intermetallic KBaBi (space group P63/mmc) by r²SCAN+SOC → V/N 40.9 Å³ per atom
Pd5Al6 (space group C2/m), Si substituting for Al (12-fold site), 1 in 30 by HSE06 → substitutional energy 0.97 eV